Simulation summary

4H-germanium carbide in P6_3mc, #186, +2% biaxial strain in the (0001) plane
functional: GFN1-xTB (tight binding)
mean electron effective mass: 0.32 m_e

orthorhombic perovskite potassium metaniobate, +1.5% shear strain between [100] and [010]
functional: GGA-PBEsol
remark: doubtful
mean distance to the nearest neighbour: 2.077 Å
longest distance from K to its first shell of neighbours: 2.960 Å

antiperovskite Mn3PdN in Pm-3m, #221
functional: r²SCAN
remark: not the ground state
net magnetic moment: 2.28 μB/atom

ruthenium silicide (Ru2Si) in Pnma, #62, +2% biaxial strain in the (100) plane
functional: PET-OMat-S (machine-learned potential)
energy relative to the unstrained cell: 12.97 meV/atom
mean in-plane stress, positive in tension: 7.673 GPa

Mg2Hg2SeTe3 in Pm, #6
functional: SevenNet-0 (machine-learned potential)
volume: 34.0 Å³/atom

BaHfSi3O9 in P-6c2, #188, +0.8% biaxial strain in the (0001) plane
functional: HSE06@PBE
calculated smallest direct gap: 6.600 eV

indium gallium aluminum nitride (In2GaAlN4) in P3m1, #156
functional: GFN1-xTB (tight binding)
volume: 15.0 Å³/atom

Al4Te2SeS in P3m1, +2% uniaxial strain along [1-100], other dimensions held
functional: PBE+D3(BJ)
hole mass (harmonic mean over directions): 0.383 m_e
energy relative to the unstrained cell: 2.575 meV/atom
uniaxial stress, positive in tension: 1.596 GPa

titanium niobium molybdenum silicide (TiNbMoSi6) in P2, #3
functional: LDA
density of states within about 0.2 eV of the Fermi level: 0.338 states/eV per atom

Sn2CGe in R3m, +2% uniaxial strain along [1-100]
functional: GGA-PBEsol
density of states within about 0.2 eV of the Fermi level: 0.191 states/eV per atom
mean Fermi velocity: 4.340 10⁵ m/s
energy relative to the unstrained cell: 2.116 meV/atom
uniaxial stress, positive in tension: 1.659 GPa

intermetallic MnFe2 in C2/m, #12
functional: GGA-PBEsol
remark: doubtful
lattice constant a: 4.263 Å
lattice constant b: 2.430 Å
lattice constant c: 5.997 Å
density: 8.911 g/cm³
mean distance to the nearest neighbour: 2.416 Å
β of the conventional cell: 91.07 °

zinc blende SiGe in F-43m, #216, +0.75% biaxial strain in the (001) plane
functional: GGA-PBE
density: 3.748 g/cm³
mean distance to the nearest neighbour: 2.438 Å
shortest distance from Si to its first shell of neighbours: 2.438 Å
longest distance from Si to its first shell of neighbours: 2.438 Å
strain normal to the (001) plane: -0.539 %